Calculated properties

| Crystal | Symmetry | Case | Theory | Remark | Surface formation energy [J/m2] |
|---|---|---|---|---|---|
| CaTi3N | P4/mmm | (111) surface | DFT (r2SCAN) | - | 0.76 |
| ScIrAl | Pnma | (201) surface | DFT (r2SCAN) | - | 1.75 |
| K2ZnSiO4 | Pca21 | (012) surface | DFT (r2SCAN) | - | 0.66 |
| La1 N24 V47(110) | No. 8 | - | DFT (r2SCAN) | - | 2.50 |
| Dy12 Ge5 S28(010) | No. 1 | - | r2SCAN+rVV10 | - | 0.83 |
| Au1 Hf1 Ni4(111) | No. 216 | non-spin-polarized | DFT (PBEsol) | - | 2.36 |
| C2 Ta3(0001) | No. 164 | - | DFT (r2SCAN) | - | 2.58 |
| Nb3 Si2(111) | No. 127 | - | DFT (r2SCAN) | - | 2.31 |
| Dy2Fe14Al3 | R-3m | (21-31) surface | DFT (r2SCAN) | - | 1.95 |
| Rh1 Si3 Th1(110) | No. 107 | - | DFT (r2SCAN) | - | 1.44 |
| cristobalite-type boron arsenate(112) | No. 82 | - | DFT (r2SCAN) | - | 0.78 |
| Bi6 O12 Te1(11-20) | No. 148 | - | DFT (r2SCAN) | - | 0.27 |
| Ca1 O4 Sn3(10-10) | No. 190 | - | DFT (r2SCAN) | perhaps lowered by a distortion | 0.65 |
| Ga2GeS | I-42d | (102) surface | r2SCAN+rVV10 | - | 0.85 |
| inverse spinel NFO(013) | No. 74 | - | r2SCAN+U+rVV10 | - | 1.84 |
| AgCuCdSiTe4 | I-4 | (103) surface, another cut | r2SCAN+rVV10 | may be polar | 0.50 |
| Mg2 O9 Sc2 Ti2(01-12) | No. 165 | - | r2SCAN+U+rVV10 | - | 1.64 |
| Na1 P2 S6 Sc1(110) | No. 43 | - | DFT (r2SCAN) | - | 0.31 |
| As16 Be8 Si1 Sn7(213) | No. 82 | - | DFT (r2SCAN) | - | 0.94 |
| Co4 Ga1 Mn3(112) | No. 139 | - | DFT (r2SCAN) | - | 2.14 |
| CsCl-type ScZn(100) | - | - | r2SCAN+rVV10 | - | 1.82 |
| Bi2 Br3 I6 K3(101) | No. 14 | - | r2SCAN+rVV10 | - | 0.20 |
| Ca2 In3 Sn3(112) | No. 47 | - | DFT (r2SCAN) | - | 0.47 |
| Heusler Ir$_2$MnGa(331) | - | - | DFT (r2SCAN) | - | 2.24 |